{"formula": "O on N's site with added H near the interface of Al2O3 on GaN(0001)", "case": "distance from interface 2 6.2 Å, within GaN, (0001̄) N-face in contact with Al₂O₃", "xc": "r²SCAN", "remark": "one site in one model; the passivant doesn't stay bonded at the defect; not checked against measurements", "energy gained by binding H, relative to interstitial H 5.1 Å into GaN, for EF at the GaN valence-band edge [eV]": -0.32, "binding energy of H (positive for bound) referenced to the H interstitial 5.1 Å deep in GaN, EF at midgap of GaN [eV]": -0.32, "energy to release H into an interstitial site 5.1 Å into GaN, Fermi level at the GaN conduction-band minimum [eV]": 0.89}